{"compound": "monoclinic HfO2", "system": "vacancy–Nb complex (Vac_O–Nb_Hf), charge 0, spin 1/2, on the O site with 4 Hf at a mean 2.20 Å, about C1 symmetry, nucleus: Nb with 6 O at 2.04 to 2.24 Å, part of the defect and with the most spin", "method": "DD-PBE0 on HSE06 geometries", "remark": "not checked against measurements", "⁹³Nb NQCC [MHz]": -92.3}
{"compound": "rutile SnO2", "system": "Nb–Al complex (Nb_Sn–Al_Sn), charge +1, spin 1/2, about Cs symmetry, nucleus: Nb with 6 O at 1.89 to 2.08 Å, part of the defect, 4.69 Å from the atom with the most spin", "method": "DD-PBE0 on HSE06 geometries", "remark": "not checked against measurements", "⁹³Nb NQCC [MHz]": -64.6}